{"formula": "HoZn2", "sg": "Imma", "xc": "PBE", "formation energy [eV per atom]": -0.4}
{"formula": "HfAuGa", "sg": "F-43m, #216", "xc": "HSE06", "formation energy [eV per atom]": -0.6}